r2SCAN-D4/SMD//B3LYP-D4 predicts that the Mo–O bond-breaking reaction in the etching of MoO₃ by aqueous HF₂⁻ with NH₄⁺, modeled by the MoO₂(OH)-OMoO₂OH cluster (with 3 extra waters treated explicitly, 1 mol L⁻¹ preassembled etchant, metal first coordinates the incoming group) (remark: this method missed its lab check; includes the metal's uptake of water; the metal may hold too few waters; forms with a further bridge, which can be much lower, were left out) has a Gibbs free energy of the reactant complex relative to the separated reactants at 25 °C of -22.7 kJ/mol, an activation free energy ΔG‡ from the isolated reactants to TS1 at 25 °C (H transfer with formation of the Mo-F bond) of -2.9 kJ/mol, a ΔG of the intermediate vs. separated reactants (bond intact, new ligand other than H2O on the metal, 25 °C) of -25.8 kJ/mol and a ΔG of the product complex vs. separated reactants (25 °C) of -10.5 kJ/mol.
PBE0-D3(BJ)/SMD//B3LYP-D4 predicts that the nucleophilic cleavage by F⁻ of the Si–N bond in the Si(OH)₃-NH₂ cluster model of Si3N4 in aqueous media (1 M etchant, 2 more waters treated explicitly, associative channel) (remark: this method missed its lab check) has a Gibbs free energy of the reactant complex relative to the separated reactants at 25 °C of -0.6 kJ/mol, a G_rel of the 1st TS (forming Si–F bond, 25 °C, zero at separated reactants) of 37.8 kJ/mol, a Gibbs free energy of the first intermediate (adduct) relative to the separated reactants at 25 °C of 20.6 kJ/mol, a Gibbs free energy change from the isolated reactants to the second transition state (hydrogen transfer) at 25 °C of 30.0 kJ/mol, a G_rel of intermediate 2 (adduct, 25 °C, reference: reactants at infinite separation) of 19.9 kJ/mol and a Gibbs energy ΔG at 25 °C of the third intermediate (an adduct) referenced to infinitely separated reactants of 8.0 kJ/mol.
LC-ωPBE-D3(BJ)/SMD//B3LYP-D4 gives the aqueous cleavage of the Si-O bond of Si(OSiH3)(CH3)2-OSiH3 (a cluster model of a low-k organosilicate) by OH⁻ (3 further explicit waters, etchant at 1 mol/L, associative path) (remark: this method missed its lab check) a Gibbs free energy of the reactant complex relative to the separated reactants at 25 °C of 37.6 kJ/mol, a G_rel of the 1st TS (forming Si–O bond, 25 °C, zero at separated reactants) of 72.9 kJ/mol, a G_rel of the intermediate (adduct, 25 °C, separated reactants as reference) of 53.1 kJ/mol, a ΔG_TS2 relative to the free reactants (Si-O breaking, T = 25 °C) of 65.6 kJ/mol and a ΔG of the product complex vs. separated reactants (25 °C) of 7.7 kJ/mol.
ωB97M-V/C-PCM//B3LYP-D4 predicts that the wet-etch step in which aqueous F⁻ breaks the Si-O bond of the SiO₂ cluster model Si(OH)₃-OSi(OH)₃ (1 M etchant, 4 more waters treated explicitly, associative channel) (remark: this method missed its lab check) has a Gibbs free energy of the reactant complex relative to the separated reactants at 25 °C of -16.1 kJ/mol, a G_rel of the 1st TS (forming Si–F bond, 25 °C, zero at separated reactants) of 13.3 kJ/mol, a G_rel of the intermediate (adduct, 25 °C, separated reactants as reference) of -5.9 kJ/mol, a ΔG_TS2 relative to the free reactants (Si-O breaking, T = 25 °C) of 38.4 kJ/mol and a ΔG of the product complex vs. separated reactants (25 °C) of 10.9 kJ/mol.
LC-ωPBE-D3(BJ)/SMD//B3LYP-D4 predicts that the aqueous cleavage of the Si-N bond of SiCl(OH)2-NHSiH3 (a cluster model of nitride with leftover Cl) by water (helped by H3PO4) (3 further explicit waters, etchant at 1 mol/L, associative path) (remark: this method missed its lab check) has a Gibbs free energy of the reactant complex relative to the separated reactants at 25 °C of 14.0 kJ/mol, a G_rel of the 1st TS (forming Si–O bond, 25 °C, zero at separated reactants) of 47.7 kJ/mol, a Gibbs free energy of the first intermediate (adduct) relative to the separated reactants at 25 °C of 37.8 kJ/mol, a G_rel of the 2nd TS (2 H transfers, T = 25 °C, zero at isolated reactants) of 41.0 kJ/mol, a G_rel of intermediate 2 (adduct, 25 °C, reference: reactants at infinite separation) of -3.8 kJ/mol and a free energy of the third transition state (Si-N bond breaking) with respect to the isolated reactants at 25 °C of 19.1 kJ/mol.
LC-ωPBE-D3(BJ)/SMD//B3LYP-D4 predicts that Si–Sn oxidation by HO₂⁻(aq) in SiGeSn modeled as the Si(OH)₃-SnH₃ cluster (explicit solvation by 3 extra waters, 1 molar etchant, oxidation in more than one elementary step) (remark: this method missed its lab check) has a Gibbs free energy of the reactant complex relative to the separated reactants at 25 °C of -19.6 kJ/mol, a G_rel of the 1st TS (forming Si–O bond, 25 °C, zero at separated reactants) of 23.5 kJ/mol, a G_rel of the intermediate (adduct, 25 °C, separated reactants as reference) of 17.2 kJ/mol and a ΔG of the product complex vs. separated reactants (25 °C) of -460.4 kJ/mol.
ωB97M-V/C-PCM//B3LYP-D4 gives the aqueous cleavage of the Si-N bond of SiF3-NHSiH3 (a cluster model of silicon nitride) by F⁻ (no further explicit waters, etchant at 1 mol/L, associative path) (remark: this method missed its lab check; with so few waters the separated reactants lie too high, so the etchant seems too reactive) a Gibbs free energy of the reactant complex relative to the separated reactants at 25 °C of -23.6 kJ/mol, a G_rel of the 1st TS (forming Si–F bond, 25 °C, zero at separated reactants) of -10.0 kJ/mol, a G_rel of the intermediate (adduct, 25 °C, separated reactants as reference) of -116.1 kJ/mol and a ΔG of the product complex vs. separated reactants (25 °C) of 99.9 kJ/mol.
r2SCAN-D4/SMD//B3LYP-D4 gives the aqueous oxidation of the Si-Si bond of Si(SiH3)(NH2)(OH)-SiH3 (a cluster model of silicon with nitrogen) by peracetic acid (explicit solvation by 3 extra waters, 1 molar etchant, oxidation in more than one elementary step) (remark: this method missed its lab check) a Gibbs free energy of the reactant complex relative to the separated reactants at 25 °C of 9.7 kJ/mol, a G_rel of the 1st TS (forming Si–O bond, 25 °C, zero at separated reactants) of 33.8 kJ/mol, a G_rel of the intermediate (adduct, 25 °C, separated reactants as reference) of -15.6 kJ/mol, a Gibbs energy of the second transition state relative to the separated reactants (2 Si-O bonds form, Si-Si breaks and O-O breaks, 25 °C) of -16.7 kJ/mol and a ΔG of the product complex vs. separated reactants (25 °C) of -536.5 kJ/mol.
PBE0-D3(BJ)/SMD//B3LYP-D4 predicts that Sn-O bond breaking by HF(aq) in SnO₂ modeled as a Sn(OH)₃-OSn(OH)₃ cluster (pathway with the entering group first bound to the metal, at 1 M etchant with 4 more explicit waters) (remark: this method missed its lab check; includes the metal's uptake of water; the metal may hold too few waters; forms with a further bridge, which can be much lower, were left out) has a Gibbs free energy of the reactant complex relative to the separated reactants at 25 °C of -85.7 kJ/mol, an activation free energy ΔG‡ from the isolated reactants to TS1 at 25 °C (H transfer with formation of the Sn-F bond) of -50.1 kJ/mol, a ΔG of the intermediate vs. separated reactants (bond intact, new ligand other than H2O on the metal, 25 °C) of -109.6 kJ/mol, a ΔG_TS2 relative to the free reactants (Sn-O breaking, T = 25 °C) of -54.8 kJ/mol and a ΔG of the product complex vs. separated reactants (25 °C) of -71.3 kJ/mol.
LC-ωPBE-D3(BJ)/SMD//B3LYP-D4 gives Si-O bond breaking by NH₃(aq) in SiO₂ modeled as a Si(OH)₂F-OSi(OH)₃ cluster (1 M etchant, 3 more waters treated explicitly, associative channel) (remark: this method missed its lab check) a Gibbs free energy of the reactant complex relative to the separated reactants at 25 °C of 5.0 kJ/mol, a G_rel of the 1st TS (forming Si–N bond, 25 °C, zero at separated reactants) of 37.2 kJ/mol, a Gibbs free energy of the first intermediate (adduct) relative to the separated reactants at 25 °C of 14.0 kJ/mol, a ΔG_TS2 relative to the free reactants (Si-O bond forming, T = 25 °C) of 58.4 kJ/mol, a G_rel of intermediate 2 (adduct, 25 °C, reference: reactants at infinite separation) of 47.4 kJ/mol and a ΔG‡ of TS3 (step with 3 H transfers) with respect to the separated reactants at 25 °C of 79.8 kJ/mol.
LC-ωPBE-D3(BJ)/SMD//B3LYP-D4 gives the aqueous InCl₂(H₂O)-PH₂ + OH⁻ reaction (In–P cleavage, InP cluster model) (explicit solvation by 3 extra waters, 1 molar etchant, hydrolytic mechanism) (remark: this method missed its lab check; includes the metal's uptake of water; the metal may hold too few waters) a Gibbs free energy of the reactant complex relative to the separated reactants at 25 °C of -38.9 kJ/mol, a Gibbs energy of the first transition state relative to the separated reactants (3 H transfers, 25 °C) of 52.0 kJ/mol, a free-energy change at 25 °C from the separated reactants to the intermediate with the bond unbroken and no new group besides water on the metal of -15.4 kJ/mol, a ΔG_TS2 relative to the free reactants (In-P breaking, T = 25 °C) of -3.9 kJ/mol and a ΔG of the product complex vs. separated reactants (25 °C) of -11.4 kJ/mol.
r2SCAN-D4/SMD//B3LYP-D4 gives the aqueous cleavage of the Ga-O bond of Ga(OH)F(H2O)-OGa(OH)2(H2O) (a cluster model of Ga2O3) by F⁻ (3 further explicit waters, etchant at 1 mol/L, a path on which the metal first binds the new group) (remark: this method missed its lab check; includes the metal's uptake of water; the metal may hold too few waters; forms with a further bridge, which can be much lower, were left out) a Gibbs free energy of the reactant complex relative to the separated reactants at 25 °C of -17.0 kJ/mol, an activation free energy ΔG‡ from the isolated reactants to TS1 at 25 °C (H transfer with formation of the Ga-F bond) of -10.2 kJ/mol, a ΔG of the intermediate vs. separated reactants (bond intact, new ligand other than H2O on the metal, 25 °C) of -31.3 kJ/mol, a ΔG_TS2 relative to the free reactants (Ga-O breaking, T = 25 °C) of -7.5 kJ/mol and a ΔG of the product complex vs. separated reactants (25 °C) of -22.4 kJ/mol.
ωB97M-V/C-PCM//B3LYP-D4 gives NH₃-assisted hydrolysis of the In–O bond in the In₂O₃ cluster model In(OH)₂(H₂O)-OIn(OH)₂(H₂O) in aqueous solution (explicit solvation by 3 extra waters, 1 molar etchant, hydrolytic mechanism) (remark: this method missed its lab check; includes the metal's uptake of water; the metal may hold too few waters; forms with a further bridge, which can be much lower, were left out) a Gibbs free energy of the reactant complex relative to the separated reactants at 25 °C of -69.6 kJ/mol, a G(TS) − ΣG(isolated reactants) for In–O bond cleavage at 25 °C of -26.4 kJ/mol and a ΔG of the product complex vs. separated reactants (25 °C) of -29.7 kJ/mol.
LC-ωPBE-D3(BJ)/SMD//B3LYP-D4 gives the aqueous reaction of HF₂⁻ and NH₄⁺ with Si(NHSiH₃)₂F-NHSiH₃ (a model cluster for Si3N4) that breaks the Si–N bond (3 extra explicit H2O, [preassociated etchant] = 1 M, associative mechanism) (remark: this method missed its lab check) a Gibbs free energy of the reactant complex relative to the separated reactants at 25 °C of 31.2 kJ/mol, a G_rel of the 1st TS (forming Si–F bond, 25 °C, zero at separated reactants) of 52.6 kJ/mol, a Gibbs free energy of the first intermediate (adduct) relative to the separated reactants at 25 °C of 23.2 kJ/mol, a G_rel of the 2nd TS (2 H transfers, T = 25 °C, zero at isolated reactants) of 32.1 kJ/mol, a G_rel of intermediate 2 (adduct, 25 °C, reference: reactants at infinite separation) of 3.3 kJ/mol and a free energy of the third transition state (Si-N bond breaking) with respect to the isolated reactants at 25 °C of 27.8 kJ/mol.
DLPNO-CCSD(T)/CBS//B3LYP-D4 plus ωB97M-V/SMD solvation gives the aqueous cleavage of the B-O bond of [B(OH)F2-OSiH3]⁻ (a cluster model of borosilicate glass) by F⁻ (3 further explicit waters, etchant at 1 mol/L, dissociative path) (remark: this method missed its lab check; continuum solvation is poor at so high a charge) a Gibbs free energy of the reactant complex relative to the separated reactants at 25 °C of 44.4 kJ/mol, a Gibbs energy of the reaction intermediate referenced to the infinitely separated reactants (after bond scission, with no group in its place, 25 °C) of 133.8 kJ/mol and a ΔG of the product complex vs. separated reactants (25 °C) of 43.6 kJ/mol.
DLPNO-CCSD(T)/CBS//B3LYP-D4 plus ωB97M-V/SMD solvation predicts that Si(OH)F₂–CH₃ + H₃O⁺(aq) (Si–C acid hydrolysis, low-k OSG cluster model) (1 M etchant, 3 more waters treated explicitly, associative channel) (remark: this method missed its lab check; probably too high, as the hydronium must stay beside the bond) has a Gibbs free energy of the reactant complex relative to the separated reactants at 25 °C of 33.8 kJ/mol, a G_rel of the intermediate (adduct, 25 °C, separated reactants as reference) of 72.1 kJ/mol, a Gibbs energy at 25 °C of the second activated complex (Si–C bond scission and 3 hydrogen transfers) taking the separated reactants as zero of 202.1 kJ/mol and a ΔG of the product complex vs. separated reactants (25 °C) of -40.6 kJ/mol.
DLPNO-CCSD(T)/CBS//B3LYP-D4 plus ωB97M-V/SMD solvation gives the aqueous SiH(GeH₃)(OH)-GeH₃ + OH⁻ reaction (Si–Ge cleavage, SiGe cluster model) (1 M etchant, 3 more waters treated explicitly, associative channel) (remark: this method missed its lab check) a Gibbs free energy of the reactant complex relative to the separated reactants at 25 °C of -19.2 kJ/mol, an activation free energy ΔG‡ from the isolated reactants to TS1 at 25 °C (H transfer with formation of the Si-O bond) of 43.4 kJ/mol, a Gibbs free energy of the first intermediate (adduct) relative to the separated reactants at 25 °C of 2.1 kJ/mol, a ΔG_TS2 relative to the free reactants (Si-Ge breaking, T = 25 °C) of 12.2 kJ/mol, a Gibbs free energy of the second intermediate (bond cleaved, new group on the central atom) relative to the separated reactants at 25 °C of -26.6 kJ/mol and a G(TS3, H transfer) − G(isolated reactants) at 25 °C of -9.6 kJ/mol.
LC-ωPBE-D3(BJ)/SMD//B3LYP-D4 predicts that the wet-etch step in which aqueous Cl⁻ breaks the Al-O bond of the Al₂O₃ cluster model Al(OH)₂(H₂O)-OAl(OH)₂(H₂O) (pathway with the entering group first bound to the metal, at 1 M etchant with 3 more explicit waters) (remark: this method missed its lab check; includes the metal's uptake of water; the metal may hold too few waters; forms with a further bridge, which can be much lower, were left out) has a Gibbs free energy of the reactant complex relative to the separated reactants at 25 °C of -6.6 kJ/mol, a G_rel of the 1st TS (forming Al–Cl bond, 25 °C, zero at separated reactants) of 11.9 kJ/mol, a ΔG of the intermediate vs. separated reactants (bond intact, new ligand other than H2O on the metal, 25 °C) of 3.8 kJ/mol, a ΔG_TS2 relative to the free reactants (Al-O breaking, T = 25 °C) of 35.5 kJ/mol and a ΔG of the product complex vs. separated reactants (25 °C) of 17.1 kJ/mol.
r2SCAN-D4/SMD//B3LYP-D4 gives the aqueous cleavage of the Al-O bond of Al(OH)2(H2O)-OAl(OH)2(H2O) (a cluster model of Al2O3) by H2SO4 (3 further explicit waters, etchant at 1 mol/L, its parts already together, a path on which the metal first binds the new group) (remark: this method missed its lab check; includes the metal's uptake of water; the metal may hold too few waters; forms with a further bridge, which can be much lower, were left out) a Gibbs free energy of the reactant complex relative to the separated reactants at 25 °C of -41.3 kJ/mol, a ΔG of the intermediate vs. separated reactants (bond intact, new ligand other than H2O on the metal, 25 °C) of -102.3 kJ/mol, a Gibbs free energy ΔG at 25 °C of the second transition state, involving cleavage of the Al–O bond and 2 hydrogen transfers, referenced to infinitely separated reactants of -43.5 kJ/mol and a ΔG of the product complex vs. separated reactants (25 °C) of -61.7 kJ/mol.
ωB97M-V/C-PCM//B3LYP-D4 gives the aqueous cleavage of the Si-N bond of Si(NH2)2(OH)-NHSiH3 (a cluster model of silicon nitride) by H2F3⁻ (3 further explicit waters, etchant at 1 mol/L, associative path) (remark: this method missed its lab check) a Gibbs free energy of the reactant complex relative to the separated reactants at 25 °C of 15.5 kJ/mol, a G_rel of the 1st TS (forming Si–F bond, 25 °C, zero at separated reactants) of 31.3 kJ/mol, a Gibbs free energy of the first intermediate (adduct) relative to the separated reactants at 25 °C of -31.4 kJ/mol, a G_rel of the 2nd TS (2 H transfers, T = 25 °C, zero at isolated reactants) of -5.8 kJ/mol, a G_rel of intermediate 2 (adduct, 25 °C, reference: reactants at infinite separation) of -30.3 kJ/mol and a Gibbs free energy of TS3 (Si-F bond formation) relative to the separated reactants at 25 °C of 2.7 kJ/mol.
ωB97M-V/SMD//B3LYP-D4 predicts that the aqueous cleavage of the As-O bond of As(OH)2-OAs(OH)2 (a cluster model of the native oxide of a III-V compound of As) by H2O2 (keeping its O-O bond) (direct mechanism with no adduct intermediate, 3 additional explicit waters, etchant concentration 1 mol/L) (remark: this method missed its lab check) has a Gibbs free energy of the reactant complex relative to the separated reactants at 25 °C of 17.7 kJ/mol, a Gibbs energy of the transition state relative to the separated reactants (As-O forms, As-O breaks and H transfer, 25 °C) of 88.5 kJ/mol and a ΔG of the product complex vs. separated reactants (25 °C) of 26.1 kJ/mol.
LC-ωPBE-D3(BJ)/SMD//B3LYP-D4 predicts that the aqueous cleavage of the Si-C bond of Si(OH)3-CH2SiH3 (a cluster model of SiC or SiCO) by acid hydrolysis with H3O⁺ (1 further explicit water, etchant at 1 mol/L, dissociative path) (remark: this method missed its lab check; with so few waters the separated reactants lie too high, so the etchant seems too reactive) has a Gibbs free energy of the reactant complex relative to the separated reactants at 25 °C of 23.6 kJ/mol, a Gibbs free energy of the first transition state (H transfer) relative to the separated reactants at 25 °C of 151.2 kJ/mol, a Gibbs energy at 25 °C of intermediate 1 (bond not yet cleaved) with respect to the infinitely separated reactants of 127.9 kJ/mol, a relative Gibbs free energy of intermediate 2 at 25 °C (bond broken and not replaced, separated reactants = 0) of 108.9 kJ/mol and a ΔG of the product complex vs. separated reactants (25 °C) of -28.2 kJ/mol.
ωB97M-V/C-PCM//B3LYP-D4 predicts that the nucleophilic cleavage by F⁻ of the Si–N bond in the Si(NHSiH₃)(NH₂)₂-NH₂ cluster model of Si3N4 in aqueous media (1 M etchant, 3 more waters treated explicitly, associative channel) (remark: this method missed its lab check) has a Gibbs free energy of the reactant complex relative to the separated reactants at 25 °C of 31.5 kJ/mol, a G_rel of the 1st TS (forming Si–F bond, 25 °C, zero at separated reactants) of 71.8 kJ/mol, a Gibbs free energy of the first intermediate (adduct) relative to the separated reactants at 25 °C of 46.2 kJ/mol, a Gibbs free energy change from the isolated reactants to the second transition state (hydrogen transfer) at 25 °C of 55.3 kJ/mol, a G_rel of intermediate 2 (adduct, 25 °C, reference: reactants at infinite separation) of 39.2 kJ/mol and a free energy of the third transition state (Si-N bond breaking) with respect to the isolated reactants at 25 °C of 60.9 kJ/mol.
LC-ωPBE-D3(BJ)/SMD//B3LYP-D4 predicts that the hydrolysis of the Ge-Ge bond in Ge(GeH₃)F₂-GeH₃ (a cluster model of germanium) in aqueous solution (model with 3 extra explicit waters, reacting directly in pure water without forming an adduct) (remark: this method missed its lab check) has a Gibbs free energy of the reactant complex relative to the separated reactants at 25 °C of 25.6 kJ/mol, a relative Gibbs free energy of transition state 1 at 25 °C (Ge–O bond making, Ge–Ge bond breaking and H transfer, separated reactants = 0) of 158.7 kJ/mol, a Gibbs energy with respect to the infinitely separated reactants of the intermediate with the bond cleaved and a new group attached to the centre at 25 °C of 144.9 kJ/mol and a ΔG of the product complex vs. separated reactants (25 °C) of 5.9 kJ/mol.